Calculated properties

According to HSE06, O vacancy with added H near the amorphous Al2O3/amorphous InGaZn4O7 interface (a-InGaZn4O7 side of interface 1, d = 6.4 Å) (remark: one site in one model; the passivant doesn't stay bonded at the defect; includes a wider rearrangement of the stack; not checked against measurements) has a binding energy (positive if bound) relative to interstitial H 6.9 Å into the amorphous InGaZn4O7 (Fermi level at the CBM of amorphous InGaZn4O7) of 0.15 eV.